DFT results

Formula; Symmetry; experiment; Method; Remark; Result
portlandite (Ca(OH)₂); -; -; r²SCANh; the highest polar mode's; Γ-point TO mode frequency 3855 cm^-1
diamond cubic Si; Fd-3m; zone-centre TO phonon 520 cm⁻¹ (bulk, zero pressure, Raman), zone-centre LO phonon 15.53 THz (degenerate LO and TO at zone centre); optB88-vdW; -; "Γ-point TO mode frequency 503 cm^-1; Γ-point LO phonon wavenumber 503 cm^-1"
rock-salt RbF; Fm-3m; zone-centre TO phonon 154 cm⁻¹ (table mostly at 300 K); vdW-DF-cx; -; Γ-point TO mode frequency 150 cm^-1
B1 LiF; -; zone-centre TO phonon 306 cm⁻¹ (NaCl type, infrared absorption); r²SCANh; -; Γ-point TO mode frequency 322 cm^-1
zincblende HgTe; -; zone-centre TO phonon 118 cm⁻¹ (300 K); vdW-DF-cx; -; Γ-point TO mode frequency 107 cm^-1
beta-Bi₂Mo₂O₉; -; -; PBE+D3; "D3 may have made this false; the highest polar mode's"; Γ-point TO mode frequency 897 cm^-1
clausthalite (PbSe); -; zone-centre TO phonon 44 cm⁻¹ (300 K); RPBE; negative for an imaginary frequency, though too near zero to be told from a real one; Γ-point TO mode frequency -17.7 cm^-1
zincblende ZnTe; -; zone-centre TO phonon 177 cm⁻¹ (zincblende, bulk sample); PBE0; -; Γ-point TO mode frequency 175 cm^-1
strontiofluorite (SrF₂); -; zone-centre TO phonon 213 cm⁻¹ (300 K); r2SCAN; -; Γ-point TO mode frequency 221 cm^-1
rock-salt NaBr; Fm-3m; zone-centre TO phonon 134 cm⁻¹ (infrared reflectivity oscillator fit); PBE+D3; -; Γ-point TO mode frequency 146 cm^-1
wittichenite (BiCu₃S₃); -; -; HSE06+D3; the highest polar mode's; Γ-point TO mode frequency 364 cm^-1
ordered chalcopyrite ZnSnP₂; -; -; r2SCAN; the highest polar mode's; Γ-point TO mode frequency 356 cm^-1
γ-CuBr; F-43m; zone-centre TO phonon 135 cm⁻¹ (zincblende, 40 K); PET-OMat, harmonic, on a structure that the potential relaxed and DFT didn't; -; Γ-point TO mode frequency 124 cm^-1
C; Fd-3m; zone-centre TO phonon 1332.5 cm⁻¹ (diamond, single crystal, natural diamond, Raman spectroscopy), zone-centre LO phonon 1332 cm⁻¹ (diamond); PET-OMAD, harmonic, on a structure that the potential relaxed and DFT didn't; -; "Γ-point TO mode frequency 1279 cm^-1; Γ-point LO phonon wavenumber 1279 cm^-1"
ZB InP; -; zone-centre TO phonon 303 cm⁻¹ (table mostly at 300 K); optB86b-vdW; -; Γ-point TO mode frequency 291 cm^-1
rocksalt MgS; -; zone-centre TO phonon 237 cm⁻¹ (NaCl type); MS2; -; Γ-point TO mode frequency 237 cm^-1
BiTeI; P3m1; -; r²SCAN+D4; the highest polar mode's; Γ-point TO mode frequency 152 cm^-1
rock-salt NbC; Fm-3m; zone-centre TO phonon 17 THz (zone-centre optical mode, TO and LO not distinguished); BEEF-vdW; -; Γ-point TO mode frequency 514 cm^-1
3C-SiC; F-43m; zone-centre TO phonon 793 cm⁻¹ (3C (zincblende), inelastic X-ray scattering); r²SCAN+rVV10; -; Γ-point TO mode frequency 801 cm^-1
sphalerite (ZnS); -; zone-centre TO phonon 34.2 meV (zincblende, 4 K); SCAN; -; Γ-point TO mode frequency 272 cm^-1
fluorite CdF2; Fm-3m; zone-centre TO phonon 206 cm⁻¹ (fluorite, 298 K); rVV10; -; Γ-point TO mode frequency 215 cm^-1
TbMnO₃; Pnma; -; HSE06+D3; the highest polar mode's; Γ-point TO mode frequency 613 cm^-1
rocksalt CaS; Fm-3m; zone-centre TO phonon 229 cm⁻¹; vdW-DF3-opt2; -; Γ-point TO mode frequency 234 cm^-1
tetragonal BiOBr; -; -; r²SCAN+rVV10; the highest polar mode's; Γ-point TO mode frequency 472 cm^-1